r²SCAN predicts that an O interstitial defect (O_i) in Co9Ge4B2 (space group I-42m, #121) has a binding energy of a single interstitial O atom of 0.25 eV, an effective volume of one added oxygen atom of 12.7 Å³ and a change in total magnetic moment of the cell on adding one O atom of 3.76 μB.

r²SCAN gives the (210) surface plane of Fe3AuN (space group Pm-3m, #221) a γ_surf of 1.83 J/m².